Calculated properties

PBE+D3(BJ) run on stannite copper cadmium tin selenide (I-42m), biaxially strained by -2.4% in the (001) plane finished: lowest ω_opt(Γ) (< 0 if imaginary) = 56.02 1/cm
GFN1-xTB (tight binding) run on GeSi4Sn (Imm2) finished: lowest ω_opt(Γ) (< 0 if imaginary) = 51.69 1/cm
MACE-MPA-0+D3(BJ) (machine-learned potential) run on CsLaAu4O8 (cesium lanthanum gold oxide) (I-4) finished: lowest ω_opt(Γ) (< 0 if imaginary) = 83.71 1/cm
DFT (PBE) run on InGaPSb (P2221) finished: lowest ω_opt(Γ) (< 0 if imaginary) = 48.94 1/cm
DFT (PBE) run on ordered Zr0.5Ti0.5O2 (Cmmm), +1.5% axial strain in the [001] direction finished: lowest ω_opt(Γ) (< 0 if imaginary) = -234.3 1/cm
optB86b-vdW run on beryllium (Be) (P6_3/mmc), biaxially strained by +0.8% in the (0001) plane finished: lowest ω_opt(Γ) (< 0 if imaginary) = 460.8 1/cm
DFT (PBEsol) run on InGaPAs (P3m1) finished: lowest ω_opt(Γ) (< 0 if imaginary) = 49.61 1/cm
DFT-LDA run on HfSSe, two-dimensional (2D) nanosheet finished: lowest ω_opt(Γ) (< 0 if imaginary) = 108.4 1/cm
DFT (PBEsol) run on Zn2CdWO6 (zinc cadmium tungsten oxide) (Imm2) finished: lowest ω_opt(Γ) (< 0 if imaginary) = -121.5 1/cm
PET-MAD-S 1.6+D3(BJ) (machine-learned potential) run on PbHg5S3Se3 (Cm) finished: lowest ω_opt(Γ) (< 0 if imaginary) = 10.43 1/cm
PET-MAD-S 1.6 (machine-learned potential) run on Hf2Nb2VC5 (hafnium niobium vanadium carbide) (R3m) finished: lowest ω_opt(Γ) (< 0 if imaginary) = 92.01 1/cm
PBE+D3(BJ) run on monoclinic indium monoselenide, biaxially strained by +2.4% in the (001) plane finished: lowest ω_opt(Γ) (< 0 if imaginary) = 43.50 1/cm
EAM (force field) run on intermetallic NiAl5 (C2/m) finished: lowest ω_opt(Γ) (< 0 if imaginary) = 118.6 1/cm
PW91 run on antifluorite sodium telluride, +2.4% axial strain in the [111] direction finished: lowest ω_opt(Γ) (< 0 if imaginary) = 121.1 1/cm, average high-frequency dielectric constant = 4.279
PET-OMat-S (machine-learned potential) run on manganese metagermanate (MnGeO3) (R3c) finished: lowest ω_opt(Γ) (< 0 if imaginary) = 155.0 1/cm
DFT (PBEsol) run on MgZnTe2 (P3m1) finished: lowest ω_opt(Γ) (< 0 if imaginary) = 27.78 1/cm, average high-frequency dielectric constant = 7.171, mean long-wavelength refractive index = 2.678
Stillinger-Weber (force field) run on ordered Cd0.5Zn0.5S0.5Se0.5 (P3m1), at 1 GPa finished: lowest ω_opt(Γ) (< 0 if imaginary) = 57.27 1/cm
DFT (PBEsol) run on 2H-CuGaO2 (P63/mmc), +2% biaxial strain in the (0001) plane finished: lowest ω_opt(Γ) (< 0 if imaginary) = 51.29 1/cm
MACE-MPA-0 (machine-learned potential) run on Hf3N8Si3 (R-3m) finished: lowest ω_opt(Γ) (< 0 if imaginary) = -96.87 1/cm
PET-MAD-S 1.6 (machine-learned potential) run on CSiZr2 (Pmmn) finished: lowest ω_opt(Γ) (< 0 if imaginary) = 89.52 1/cm
r2SCAN meta-GGA run on ordered AlP0.5As0.25Sb0.25 (P-42m), -3.6% axial strain in the [110] direction finished: lowest ω_opt(Γ) (< 0 if imaginary) = 91.61 1/cm
DFT (PBE) run on ordered Cd0.5Hg0.5S0.5Te0.5 (P3m1) finished: lowest ω_opt(Γ) (< 0 if imaginary) = 22.63 1/cm
SevenNet-0 (machine-learned potential) run on Co5Cu (P-6m2) finished: lowest ω_opt(Γ) (< 0 if imaginary) = 41.58 1/cm
r2SCAN meta-GGA run on rock-salt magnesium selenide (Fm-3m), +1.5% strain along the [110] axis, no transverse cell relaxation finished: lowest ω_opt(Γ) (< 0 if imaginary) = 167.8 1/cm, average high-frequency dielectric constant = 5.761, mean long-wavelength refractive index = 2.400; vs experiment: unstrained MgSe (rock salt, Fm-3m): electronic permittivity = 5.9, refractive index = 2.44 (at 589 nm)